Relaxed structures from a DFT study of these cases:
- a 2-atom Ta cluster on TiN(111), with a full layer of NH in the places of the next N
- a single Ta adatom on TiN(111), with a full layer of NH in the places of the next N
- a 3-atom Ta cluster on TiN(111), with a full layer of NH in the places of the next N

They can include metastable forms and reference structures, such as a clean host or a free molecule. Learned potentials proposed many of the starting structures, and made any amorphous part.

A slab (H12N48O12TaTi48), relaxed in r2SCAN+rVV10 with the first 48 atoms held:
121
Lattice="10.3475 0 0 -5.1737 8.9612 0 0 0 28.9" pbc="T T F"
O 1.725 0 2
O 6.898 0 2
O -0.862 1.494 2
O 4.311 1.494 2
O 1.725 2.987 2
O 6.898 2.987 2
O -0.862 4.481 2
O 4.311 4.481 2
O -3.449 5.974 2
O 1.725 5.974 2
O -0.862 7.468 2
O 4.311 7.468 2
Ti 3.449 0 2.95
Ti 8.623 0 2.95
Ti 0.862 1.494 2.95
Ti 6.036 1.494 2.95
Ti -1.725 2.987 2.95
Ti 3.449 2.987 2.95
Ti 0.862 4.481 2.95
Ti 6.036 4.481 2.95
Ti -1.725 5.974 2.95
Ti 3.449 5.974 2.95
Ti -4.312 7.468 2.95
Ti 0.862 7.468 2.95
N 0 0 4.17
N 5.174 0 4.17
N 2.587 1.494 4.17
N 7.761 1.494 4.17
N 0 2.987 4.17
N 5.174 2.987 4.17
N -2.587 4.481 4.17
N 2.587 4.481 4.17
N 0 5.974 4.17
N 5.174 5.974 4.17
N -2.587 7.468 4.17
N 2.587 7.468 4.17
Ti 1.725 0 5.389
Ti 6.898 0 5.389
Ti -0.862 1.494 5.389
Ti 4.311 1.494 5.389
Ti 1.725 2.987 5.389
Ti 6.898 2.987 5.389
Ti -0.862 4.481 5.389
Ti 4.311 4.481 5.389
Ti -3.449 5.974 5.389
Ti 1.725 5.974 5.389
Ti -0.862 7.468 5.389
Ti 4.311 7.468 5.389
N 3.452 0.001 6.604
N 8.624 0 6.608
N 0.861 1.497 6.604
N 6.044 1.492 6.611
N -1.726 2.992 6.614
N 3.449 2.987 6.607
N 0.857 4.487 6.611
N 6.036 4.477 6.607
N -1.725 5.975 6.608
N 3.446 5.972 6.607
N 0.868 7.469 6.614
N 6.034 7.465 6.602
Ti 0.003 0.007 7.814
Ti 5.163 0.004 7.828
Ti 2.587 1.493 7.811
Ti 7.773 1.49 7.842
Ti 0.009 2.98 7.828
Ti 5.176 2.979 7.828
Ti -2.59 4.49 7.84
Ti 2.578 4.479 7.828
Ti -0.009 5.983 7.842
Ti 5.172 5.972 7.825
Ti -2.582 7.474 7.813
Ti 2.596 7.47 7.84
N 1.732 0.013 9.023
N 4.316 1.487 9.042
N 1.716 2.988 9.042
N 4.302 4.464 9.05
N -3.441 5.966 9.036
N 4.3 7.471 9.036
N 6.913 0.001 9.059
N -0.865 1.5 9.05
N 6.9 2.987 9.058
N -0.869 4.494 9.059
N 1.724 5.976 9.058
N -0.855 7.469 9.05
Ti 0.832 1.53 10.23
Ti 3.443 2.976 10.248
Ti 6.006 7.416 10.159
Ti -1.679 8.953 10.23
Ti 8.691 0.002 10.328
Ti 6.064 1.492 10.298
Ti -1.728 3.018 10.294
Ti 0.847 4.505 10.298
Ti 6.023 4.47 10.292
Ti -1.758 6.034 10.327
Ti 3.446 5.958 10.292
Ti 0.89 7.481 10.295
N 5.159 2.973 11.35
N 2.582 4.461 11.35
N 5.161 5.953 11.331
N 5.187 0.006 11.351
N 7.773 1.5 11.355
N -0.002 3.001 11.351
N 7.748 4.491 11.358
N 0 5.988 11.355
N -2.634 7.493 11.439
N 2.603 7.462 11.358
N -5.128 8.933 11.439
N 2.544 1.42 11.464
H 2.865 1.975 12.26
H 5.227 6.066 12.339
H 5.13 0.011 12.365
H 7.817 1.482 12.369
H 0.031 2.955 12.365
H 5.17 3.004 12.364
H -2.617 4.548 12.372
H 2.603 4.486 12.364
H -0.039 6.018 12.369
H 2.66 7.475 12.372
Ta -3.562 8.767 12.529
H 2.222 0.863 13.915
H -4.119 7.802 13.97

A slab (H12N48O12TaTi48), relaxed in RPBE with the first 48 atoms held:
121
Lattice="10.3475 0 0 -5.1737 8.9612 0 0 0 28.9" pbc="T T F"
O 1.725 0 2
O 6.898 0 2
O -0.862 1.494 2
O 4.311 1.494 2
O 1.725 2.987 2
O 6.898 2.987 2
O -0.862 4.481 2
O 4.311 4.481 2
O -3.449 5.974 2
O 1.725 5.974 2
O -0.862 7.468 2
O 4.311 7.468 2
Ti 3.449 0 2.95
Ti 8.623 0 2.95
Ti 0.862 1.494 2.95
Ti 6.036 1.494 2.95
Ti -1.725 2.987 2.95
Ti 3.449 2.987 2.95
Ti 0.862 4.481 2.95
Ti 6.036 4.481 2.95
Ti -1.725 5.974 2.95
Ti 3.449 5.974 2.95
Ti -4.312 7.468 2.95
Ti 0.862 7.468 2.95
N 0 0 4.17
N 5.174 0 4.17
N 2.587 1.494 4.17
N 7.761 1.494 4.17
N 0 2.987 4.17
N 5.174 2.987 4.17
N -2.587 4.481 4.17
N 2.587 4.481 4.17
N 0 5.974 4.17
N 5.174 5.974 4.17
N -2.587 7.468 4.17
N 2.587 7.468 4.17
Ti 1.725 0 5.389
Ti 6.898 0 5.389
Ti -0.862 1.494 5.389
Ti 4.311 1.494 5.389
Ti 1.725 2.987 5.389
Ti 6.898 2.987 5.389
Ti -0.862 4.481 5.389
Ti 4.311 4.481 5.389
Ti -3.449 5.974 5.389
Ti 1.725 5.974 5.389
Ti -0.862 7.468 5.389
Ti 4.311 7.468 5.389
N 3.453 0.001 6.637
N 8.625 0 6.641
N 0.861 1.497 6.637
N 6.044 1.492 6.644
N -1.726 2.992 6.646
N 3.449 2.987 6.64
N 0.857 4.487 6.644
N 6.035 4.476 6.639
N -1.726 5.976 6.641
N 3.446 5.971 6.639
N 0.867 7.469 6.646
N 6.034 7.465 6.635
Ti 0.005 0.006 7.871
Ti 5.164 0.005 7.884
Ti 2.586 1.492 7.869
Ti 7.774 1.49 7.898
Ti 0.009 2.981 7.884
Ti 5.177 2.977 7.884
Ti -2.592 4.49 7.895
Ti 2.576 4.478 7.884
Ti -0.009 5.984 7.898
Ti 5.172 5.971 7.88
Ti -2.584 7.475 7.871
Ti 2.597 7.468 7.895
N 1.732 0.013 9.1
N 6.915 0 9.132
N -0.862 1.5 9.125
N 4.315 1.485 9.118
N 1.716 2.986 9.118
N 6.9 2.987 9.13
N -0.87 4.495 9.132
N 4.301 4.463 9.122
N -3.442 5.968 9.11
N 1.723 5.976 9.13
N -0.857 7.471 9.125
N 4.303 7.471 9.11
Ti 0.835 1.526 10.33
Ti 3.444 2.978 10.341
Ti 6.008 7.42 10.257
Ti -1.683 8.954 10.33
Ti 8.687 0.002 10.419
Ti 6.063 1.492 10.39
Ti -1.728 3.017 10.386
Ti 0.848 4.504 10.39
Ti 6.024 4.471 10.383
Ti -1.756 6.031 10.419
Ti 3.447 5.959 10.383
Ti 0.889 7.48 10.386
N 5.159 5.949 11.45
N 5.189 0.005 11.47
N 7.771 1.501 11.476
N -0.003 3.003 11.47
N 5.16 2.974 11.469
N 2.583 4.462 11.469
N 7.748 4.489 11.478
N 0.001 5.987 11.476
N 2.601 7.461 11.478
N 2.545 1.421 11.595
N -2.631 7.484 11.569
N -5.138 8.931 11.569
H 2.867 1.979 12.393
H 5.141 0.008 12.49
H 7.814 1.483 12.495
H 0.023 2.963 12.49
H 5.172 3.004 12.489
H -2.615 4.541 12.497
H 2.603 4.487 12.489
H -0.037 6.015 12.495
H 5.218 6.051 12.465
H 2.653 7.474 12.497
Ta -3.566 8.759 12.676
H 2.231 0.877 14.065
H -4.118 7.801 14.146

A slab (H12N48O12TaTi48), relaxed in PBEsol with the first 48 atoms held:
121
Lattice="10.3475 0 0 -5.1737 8.9612 0 0 0 28.9" pbc="T T F"
O 1.725 0 2
O 6.898 0 2
O -0.862 1.494 2
O 4.311 1.494 2
O 1.725 2.987 2
O 6.898 2.987 2
O -0.862 4.481 2
O 4.311 4.481 2
O -3.449 5.974 2
O 1.725 5.974 2
O -0.862 7.468 2
O 4.311 7.468 2
Ti 3.449 0 2.95
Ti 8.623 0 2.95
Ti 0.862 1.494 2.95
Ti 6.036 1.494 2.95
Ti -1.725 2.987 2.95
Ti 3.449 2.987 2.95
Ti 0.862 4.481 2.95
Ti 6.036 4.481 2.95
Ti -1.725 5.974 2.95
Ti 3.449 5.974 2.95
Ti -4.312 7.468 2.95
Ti 0.862 7.468 2.95
N 0 0 4.17
N 5.174 0 4.17
N 2.587 1.494 4.17
N 7.761 1.494 4.17
N 0 2.987 4.17
N 5.174 2.987 4.17
N -2.587 4.481 4.17
N 2.587 4.481 4.17
N 0 5.974 4.17
N 5.174 5.974 4.17
N -2.587 7.468 4.17
N 2.587 7.468 4.17
Ti 1.725 0 5.389
Ti 6.898 0 5.389
Ti -0.862 1.494 5.389
Ti 4.311 1.494 5.389
Ti 1.725 2.987 5.389
Ti 6.898 2.987 5.389
Ti -0.862 4.481 5.389
Ti 4.311 4.481 5.389
Ti -3.449 5.974 5.389
Ti 1.725 5.974 5.389
Ti -0.862 7.468 5.389
Ti 4.311 7.468 5.389
N 3.452 0.001 6.59
N 8.624 0 6.595
N 0.862 1.497 6.59
N 6.044 1.492 6.598
N -1.726 2.993 6.599
N 3.449 2.987 6.593
N 0.857 4.487 6.598
N 6.036 4.476 6.593
N -1.725 5.975 6.595
N 3.445 5.972 6.593
N 0.868 7.469 6.6
N 6.034 7.465 6.588
Ti 0.003 0.007 7.792
Ti 5.165 0.004 7.806
Ti 2.586 1.493 7.79
Ti 7.773 1.49 7.82
Ti 0.008 2.981 7.806
Ti 5.176 2.978 7.807
Ti -2.59 4.49 7.817
Ti 2.578 4.478 7.807
Ti -0.009 5.983 7.82
Ti 5.171 5.97 7.802
Ti -2.582 7.474 7.792
Ti 2.596 7.47 7.817
N 1.732 0.013 8.992
N 6.914 0.001 9.026
N -0.864 1.5 9.017
N 4.315 1.487 9.011
N 1.717 2.987 9.011
N 6.9 2.987 9.025
N -0.869 4.494 9.026
N 4.301 4.463 9.018
N -3.442 5.967 9.002
N 1.724 5.976 9.025
N -0.856 7.47 9.017
N 4.301 7.471 9.002
Ti 6.005 7.414 10.114
Ti 0.832 1.529 10.186
Ti -1.728 3.017 10.248
Ti 3.445 2.98 10.206
Ti 6.024 4.472 10.245
Ti 3.448 5.959 10.245
Ti 0.889 7.48 10.248
Ti -1.679 8.953 10.186
Ti 8.685 0.002 10.277
Ti 6.063 1.493 10.25
Ti 0.848 4.503 10.251
Ti -1.754 6.029 10.277
N 5.188 0.006 11.307
N 7.771 1.501 11.311
N -0.002 3.002 11.307
N 5.161 2.975 11.307
N 2.583 4.464 11.307
N 7.749 4.49 11.314
N 0.001 5.987 11.311
N 5.161 5.952 11.29
N 2.601 7.462 11.314
N 2.547 1.424 11.415
N -2.632 7.483 11.393
N -5.138 8.929 11.393
H 2.868 1.98 12.226
H 5.124 0.01 12.329
H 7.818 1.48 12.333
H 0.034 2.949 12.329
H 5.174 3.007 12.33
H 2.604 4.491 12.33
H -2.616 4.552 12.336
H -0.042 6.018 12.333
H 5.237 6.084 12.306
H 2.663 7.478 12.336
Ta -3.557 8.774 12.464
H 2.234 0.88 13.847
H -4.101 7.832 13.932

A slab (H12N48O12Ta2Ti48), relaxed in r2SCAN+rVV10 with the first 48 atoms held:
122
Lattice="10.3475 0 0 -5.1737 8.9612 0 0 0 28.9" pbc="T T F"
O 1.725 0 2
O 6.898 0 2
O -0.862 1.494 2
O 4.311 1.494 2
O 1.725 2.987 2
O 6.898 2.987 2
O -0.862 4.481 2
O 4.311 4.481 2
O -3.449 5.974 2
O 1.725 5.974 2
O -0.862 7.468 2
O 4.311 7.468 2
Ti 3.449 0 2.95
Ti 8.623 0 2.95
Ti 0.862 1.494 2.95
Ti 6.036 1.494 2.95
Ti -1.725 2.987 2.95
Ti 3.449 2.987 2.95
Ti 0.862 4.481 2.95
Ti 6.036 4.481 2.95
Ti -1.725 5.974 2.95
Ti 3.449 5.974 2.95
Ti -4.312 7.468 2.95
Ti 0.862 7.468 2.95
N 0 0 4.17
N 5.174 0 4.17
N 2.587 1.494 4.17
N 7.761 1.494 4.17
N 0 2.987 4.17
N 5.174 2.987 4.17
N -2.587 4.481 4.17
N 2.587 4.481 4.17
N 0 5.974 4.17
N 5.174 5.974 4.17
N -2.587 7.468 4.17
N 2.587 7.468 4.17
Ti 1.725 0 5.389
Ti 6.898 0 5.389
Ti -0.862 1.494 5.389
Ti 4.311 1.494 5.389
Ti 1.725 2.987 5.389
Ti 6.898 2.987 5.389
Ti -0.862 4.481 5.389
Ti 4.311 4.481 5.389
Ti -3.449 5.974 5.389
Ti 1.725 5.974 5.389
Ti -0.862 7.468 5.389
Ti 4.311 7.468 5.389
N 3.448 0.004 6.608
N 0.864 1.493 6.608
N 6.04 1.494 6.618
N -1.722 2.991 6.617
N 3.452 2.99 6.61
N 0.862 4.477 6.615
N 6.041 4.481 6.611
N -1.723 5.979 6.614
N 3.447 5.968 6.612
N -4.311 7.472 6.606
N 0.861 7.465 6.617
N 3.448 8.955 6.611
Ti -0.004 0.011 7.828
Ti 2.596 1.506 7.819
Ti 7.769 1.484 7.845
Ti 0.015 2.971 7.834
Ti 5.181 2.994 7.831
Ti 2.581 4.472 7.841
Ti 0.006 5.956 7.846
Ti 5.186 5.985 7.82
Ti -2.582 7.474 7.821
Ti 2.582 7.463 7.847
Ti -0.008 8.955 7.817
Ti -2.583 4.495 7.851
N 1.723 0.005 9.015
N 4.327 1.488 9.032
N 9.469 1.493 9.035
N 1.718 2.995 9.041
N 4.308 4.455 9.046
N -3.444 5.969 9.041
N 4.295 7.448 9.039
N 6.918 2.986 9.056
N -0.87 4.507 9.055
N 1.716 5.975 9.052
N -0.861 7.482 9.056
N 1.74 8.958 9.059
Ti 0.833 1.475 10.168
Ti 6.005 7.393 10.196
Ti 3.46 0.044 10.281
Ti 6.071 1.488 10.286
Ti 3.441 2.923 10.292
Ti 8.608 3.008 10.252
Ti 0.831 4.544 10.262
Ti 6.028 4.462 10.285
Ti 3.451 5.948 10.255
Ti -1.773 6.064 10.345
Ti 0.882 7.487 10.294
Ti 3.52 8.948 10.324
N 5.161 5.942 11.344
N 5.194 0.007 11.354
N 7.781 1.498 11.356
N 5.186 2.972 11.351
N -2.588 4.487 11.356
N -0.008 6.002 11.364
N 2.598 7.45 11.355
N -2.643 7.503 11.446
N 2.608 1.427 11.52
N 2.584 4.459 11.535
N -5.141 8.913 11.456
N 0.018 2.994 11.572
H -0.776 2.987 12.231
H 2.96 5.115 12.229
H 5.162 0.018 12.369
H 7.759 1.451 12.371
H 5.185 2.983 12.367
H 7.693 4.558 12.367
H -0.024 6.04 12.379
H 5.224 6.023 12.356
H 2.65 7.503 12.368
Ta 1.732 2.894 12.536
Ta -3.573 8.845 12.504
H 1.402 1.46 13.776
H 2.153 3.743 14.09
H -3.781 7.982 14.095

A slab (H12N48O12Ta2Ti48), relaxed in RPBE with the first 48 atoms held:
122
Lattice="10.3475 0 0 -5.1737 8.9612 0 0 0 28.9" pbc="T T F"
O 1.725 0 2
O 6.898 0 2
O -0.862 1.494 2
O 4.311 1.494 2
O 1.725 2.987 2
O 6.898 2.987 2
O -0.862 4.481 2
O 4.311 4.481 2
O -3.449 5.974 2
O 1.725 5.974 2
O -0.862 7.468 2
O 4.311 7.468 2
Ti 3.449 0 2.95
Ti 8.623 0 2.95
Ti 0.862 1.494 2.95
Ti 6.036 1.494 2.95
Ti -1.725 2.987 2.95
Ti 3.449 2.987 2.95
Ti 0.862 4.481 2.95
Ti 6.036 4.481 2.95
Ti -1.725 5.974 2.95
Ti 3.449 5.974 2.95
Ti -4.312 7.468 2.95
Ti 0.862 7.468 2.95
N 0 0 4.17
N 5.174 0 4.17
N 2.587 1.494 4.17
N 7.761 1.494 4.17
N 0 2.987 4.17
N 5.174 2.987 4.17
N -2.587 4.481 4.17
N 2.587 4.481 4.17
N 0 5.974 4.17
N 5.174 5.974 4.17
N -2.587 7.468 4.17
N 2.587 7.468 4.17
Ti 1.725 0 5.389
Ti 6.898 0 5.389
Ti -0.862 1.494 5.389
Ti 4.311 1.494 5.389
Ti 1.725 2.987 5.389
Ti 6.898 2.987 5.389
Ti -0.862 4.481 5.389
Ti 4.311 4.481 5.389
Ti -3.449 5.974 5.389
Ti 1.725 5.974 5.389
Ti -0.862 7.468 5.389
Ti 4.311 7.468 5.389
N 3.448 0.005 6.641
N 0.864 1.493 6.641
N 6.041 1.494 6.649
N -1.72 2.991 6.649
N 3.453 2.99 6.643
N 0.863 4.478 6.648
N 6.041 4.481 6.643
N -1.723 5.98 6.646
N 3.447 5.968 6.644
N -4.311 7.472 6.638
N 0.861 7.467 6.649
N 3.449 8.955 6.643
Ti -0.004 0.009 7.884
Ti 2.596 1.508 7.879
Ti 7.772 1.485 7.897
Ti 0.017 2.973 7.891
Ti 5.185 2.995 7.886
Ti -2.582 4.496 7.903
Ti 2.581 4.472 7.898
Ti 0.006 5.958 7.9
Ti 5.187 5.985 7.873
Ti -2.584 7.476 7.879
Ti 2.582 7.461 7.9
Ti -0.008 8.957 7.873
N 1.722 0.008 9.093
N 4.325 1.49 9.107
N 9.474 1.495 9.11
N 1.717 2.994 9.119
N 6.92 2.986 9.127
N -0.867 4.507 9.131
N 4.307 4.454 9.119
N -3.444 5.973 9.113
N 1.716 5.973 9.127
N 4.297 7.449 9.112
N -0.861 7.485 9.128
N 1.743 8.959 9.13
Ti 0.837 1.477 10.269
Ti 8.6 3.008 10.341
Ti 3.457 5.956 10.343
Ti 6.008 7.4 10.288
Ti 3.459 0.041 10.376
Ti 6.068 1.489 10.374
Ti 3.441 2.929 10.386
Ti 0.834 4.542 10.359
Ti 6.028 4.465 10.371
Ti -1.769 6.059 10.433
Ti 0.882 7.487 10.383
Ti 3.516 8.951 10.414
N 5.197 0.006 11.473
N 7.777 1.499 11.475
N 5.189 2.975 11.468
N -2.588 4.485 11.474
N 5.161 5.942 11.461
N -0.007 6.002 11.483
N 2.597 7.452 11.474
N -2.638 7.492 11.574
N 5.198 8.911 11.586
N 2.611 1.43 11.652
N 0.015 2.998 11.721
N 2.588 4.458 11.677
H 2.982 5.133 12.349
H -0.805 3.015 12.355
H 5.177 0.013 12.493
H 7.758 1.449 12.495
H 5.202 2.982 12.488
H 7.687 4.554 12.491
H -0.031 6.045 12.502
H 5.227 6.013 12.478
H 2.644 7.505 12.492
Ta -3.574 8.832 12.646
Ta 1.73 2.898 12.692
H 1.458 1.445 13.952
H 2.117 3.744 14.274
H -3.781 7.961 14.252

A slab (H12N48O12Ta2Ti48), relaxed in PBEsol with the first 48 atoms held:
122
Lattice="10.3475 0 0 -5.1737 8.9612 0 0 0 28.9" pbc="T T F"
O 1.725 0 2
O 6.898 0 2
O -0.862 1.494 2
O 4.311 1.494 2
O 1.725 2.987 2
O 6.898 2.987 2
O -0.862 4.481 2
O 4.311 4.481 2
O -3.449 5.974 2
O 1.725 5.974 2
O -0.862 7.468 2
O 4.311 7.468 2
Ti 3.449 0 2.95
Ti 8.623 0 2.95
Ti 0.862 1.494 2.95
Ti 6.036 1.494 2.95
Ti -1.725 2.987 2.95
Ti 3.449 2.987 2.95
Ti 0.862 4.481 2.95
Ti 6.036 4.481 2.95
Ti -1.725 5.974 2.95
Ti 3.449 5.974 2.95
Ti -4.312 7.468 2.95
Ti 0.862 7.468 2.95
N 0 0 4.17
N 5.174 0 4.17
N 2.587 1.494 4.17
N 7.761 1.494 4.17
N 0 2.987 4.17
N 5.174 2.987 4.17
N -2.587 4.481 4.17
N 2.587 4.481 4.17
N 0 5.974 4.17
N 5.174 5.974 4.17
N -2.587 7.468 4.17
N 2.587 7.468 4.17
Ti 1.725 0 5.389
Ti 6.898 0 5.389
Ti -0.862 1.494 5.389
Ti 4.311 1.494 5.389
Ti 1.725 2.987 5.389
Ti 6.898 2.987 5.389
Ti -0.862 4.481 5.389
Ti 4.311 4.481 5.389
Ti -3.449 5.974 5.389
Ti 1.725 5.974 5.389
Ti -0.862 7.468 5.389
Ti 4.311 7.468 5.389
N 3.449 0.004 6.597
N 0.863 1.494 6.596
N 6.042 1.494 6.604
N -1.722 2.992 6.604
N 3.452 2.991 6.598
N 0.862 4.48 6.603
N 6.041 4.48 6.598
N -1.723 5.98 6.601
N 3.447 5.968 6.6
N -4.312 7.471 6.593
N 0.862 7.467 6.603
N 3.448 8.956 6.598
Ti -0.004 0.007 7.807
Ti 2.594 1.507 7.801
Ti 7.773 1.485 7.823
Ti 0.012 2.978 7.814
Ti 5.183 2.992 7.812
Ti -2.582 4.497 7.829
Ti 2.581 4.472 7.822
Ti 0.003 5.965 7.826
Ti 5.183 5.978 7.8
Ti -2.584 7.478 7.803
Ti 2.583 7.463 7.826
Ti -0.004 8.958 7.8
N 1.722 0.006 8.983
N 4.327 1.488 9.002
N 9.471 1.495 9.004
N 1.717 2.994 9.009
N 6.917 2.988 9.023
N -0.87 4.509 9.025
N 4.308 4.457 9.015
N -3.444 5.972 9.009
N 1.718 5.976 9.021
N 4.296 7.449 9.008
N -0.86 7.483 9.024
N 1.743 8.959 9.028
Ti 0.833 1.475 10.123
Ti 3.467 0.036 10.231
Ti 6.067 1.49 10.239
Ti 3.452 2.933 10.238
Ti 8.6 3.008 10.211
Ti 0.833 4.544 10.217
Ti 6.029 4.467 10.238
Ti 3.456 5.957 10.215
Ti 6.006 7.395 10.152
Ti 0.882 7.486 10.249
Ti -1.765 6.054 10.294
Ti 3.509 8.951 10.273
N 5.195 0.007 11.313
N 7.779 1.5 11.317
N 5.185 2.975 11.309
N -2.586 4.485 11.318
N 5.161 5.945 11.307
N -0.006 6 11.322
N 2.599 7.452 11.317
N -2.642 7.5 11.403
N -5.144 8.916 11.406
N 2.611 1.435 11.457
N 0.015 2.994 11.518
N 2.584 4.457 11.489
H -0.806 2.994 12.163
H 2.983 5.128 12.175
H 5.159 0.017 12.336
H 7.757 1.444 12.339
H 5.181 2.985 12.332
H 7.685 4.565 12.337
H -0.024 6.034 12.345
H 5.243 6.045 12.324
H 2.653 7.512 12.338
Ta -3.566 8.858 12.442
Ta 1.727 2.898 12.474
H 1.463 1.459 13.729
H 2.118 3.737 14.045
H -3.79 8.019 14.05

A slab (H12N48O12Ta3Ti48), relaxed in r2SCAN+rVV10 with the first 48 atoms held:
123
Lattice="10.3475 0 0 -5.1737 8.9612 0 0 0 28.9" pbc="T T F"
O 1.725 0 2
O 6.898 0 2
O -0.862 1.494 2
O 4.311 1.494 2
O 1.725 2.987 2
O 6.898 2.987 2
O -0.862 4.481 2
O 4.311 4.481 2
O -3.449 5.974 2
O 1.725 5.974 2
O -0.862 7.468 2
O 4.311 7.468 2
Ti 3.449 0 2.95
Ti 8.623 0 2.95
Ti 0.862 1.494 2.95
Ti 6.036 1.494 2.95
Ti -1.725 2.987 2.95
Ti 3.449 2.987 2.95
Ti 0.862 4.481 2.95
Ti 6.036 4.481 2.95
Ti -1.725 5.974 2.95
Ti 3.449 5.974 2.95
Ti -4.312 7.468 2.95
Ti 0.862 7.468 2.95
N 0 0 4.17
N 5.174 0 4.17
N 2.587 1.494 4.17
N 7.761 1.494 4.17
N 0 2.987 4.17
N 5.174 2.987 4.17
N -2.587 4.481 4.17
N 2.587 4.481 4.17
N 0 5.974 4.17
N 5.174 5.974 4.17
N -2.587 7.468 4.17
N 2.587 7.468 4.17
Ti 1.725 0 5.389
Ti 6.898 0 5.389
Ti -0.862 1.494 5.389
Ti 4.311 1.494 5.389
Ti 1.725 2.987 5.389
Ti 6.898 2.987 5.389
Ti -0.862 4.481 5.389
Ti 4.311 4.481 5.389
Ti -3.449 5.974 5.389
Ti 1.725 5.974 5.389
Ti -0.862 7.468 5.389
Ti 4.311 7.468 5.389
N 3.442 0.003 6.611
N 0.86 1.49 6.613
N 6.032 1.492 6.616
N 3.444 2.993 6.61
N 8.619 2.987 6.62
N 0.863 4.478 6.62
N 6.043 4.48 6.616
N -1.717 5.97 6.616
N 3.455 5.97 6.615
N -4.305 7.47 6.606
N 0.86 7.466 6.619
N 3.447 8.958 6.615
Ti 2.59 1.506 7.821
Ti 7.742 1.48 7.83
Ti -0.002 2.973 7.829
Ti 5.169 2.993 7.813
Ti 0.005 5.962 7.85
Ti 5.194 5.987 7.834
Ti -2.573 7.459 7.828
Ti 2.585 7.46 7.843
Ti 5.166 8.94 7.813
Ti -0.02 8.96 7.825
Ti -2.579 4.483 7.857
Ti 2.585 4.482 7.853
N 1.708 0.025 9.026
N 4.324 1.494 9.038
N 9.469 1.492 9.033
N 1.728 2.999 9.027
N -3.448 5.975 9.03
N 1.726 5.979 9.04
N 4.298 7.448 9.044
N 6.918 2.975 9.053
N 4.323 4.445 9.057
N -0.873 4.516 9.059
N -0.867 7.491 9.051
N 1.738 8.941 9.058
Ti 0.821 1.555 10.236
Ti 0.876 4.507 10.211
Ti 6.019 4.462 10.246
Ti 3.464 5.963 10.244
Ti 6.012 7.407 10.212
Ti 0.891 7.494 10.249
Ti 3.455 0.032 10.278
Ti 6.071 1.487 10.282
Ti 3.448 2.907 10.327
Ti -1.694 2.982 10.301
Ti -1.804 6.101 10.301
Ti 3.537 8.946 10.33
N 7.761 1.474 11.355
N 5.194 2.966 11.359
N 5.166 5.938 11.35
N 2.594 7.436 11.358
N -2.647 7.52 11.45
N 0.019 8.956 11.352
N 2.617 1.427 11.5
N -0.074 2.931 11.509
N 2.59 4.423 11.546
N -2.586 4.491 11.525
N -5.138 8.92 11.466
N -0.033 5.982 11.573
H 7.036 4.589 12.245
H 2.905 5.117 12.233
H 0.325 6.696 12.223
H 5.182 0.089 12.364
H 7.811 1.46 12.369
H 5.213 2.961 12.375
H 5.188 6.051 12.361
H 2.678 7.547 12.365
Ta 1.609 2.903 12.533
Ta -3.553 8.88 12.509
Ta -0.823 4.458 12.572
H 0.761 4.155 13.748
H 1.517 1.514 13.84
H -3.713 8.035 14.118
H -1.707 4.425 14.156
